Simulation summary

crystal, case, theory, Al-H distance at the transition state (a bond that the reaction forms) [Å], C-H distance at the transition state (a bond that the reaction breaks) [Å], Al-O distance at the transition state (a bond that the reaction breaks) [Å], lower bound on the transition state's imaginary frequency [cm-1]
α-cristobalite SiO2(101) terminated by 4.9 non-geminal single silanol groups per nm², "reaction O-AlMe(OiPr)* → O-AlHMe* + Me2C=O (β-hydride elimination; following O-H* + AlMe2(OiPr) → O-AlMe(OiPr)* + CH4; the grafted Al is bonded to one O and one OH of the surface), 1.63 nm² cell", r2SCAN+rVV10, 1.65, 2.03, 1.87, 292